Simulation summary

Li on Al's site in Al4Sb3As (P-43m) (an ordered alloy) was studied in DD-RSH-CAM, where its minimum Li–As interatomic distance in charge state 0 equals 2.39 Å, its Li off-site displacement, q = 0 equals 0.28 Å, its minimum Li–As interatomic distance in charge state -1 equals 2.43 Å, its Li off-site displacement, q = -1 equals 0.23 Å, its minimum Li–As interatomic distance in charge state -2 equals 2.47 Å and its Li off-site displacement, q = -2 equals 0.14 Å.